Compound  System  Method  Remark  Formation energy of the added H, relative to H2 at 0 K, uncorrected [eV]
short-circuited TiN(111)/Al0.67Sc0.33N(0001)/TiN(111) capacitor with a wurtzite film and Ti-terminated electrodes  8 cation planes thick, ordered alloy with zigzag chains of the rarer cation, rock-salt TiN strained to fit the film, abrupt single-domain model, polarized from bottom to top, with one added H atom in the layer of cation plane 6 from the bottom, one per 55 Å², neutral cell  PBEsol with a finer k-mesh on r2SCAN+rVV10 geometries  not checked against measurements; the electrode is strained by up to 5.6%  0.98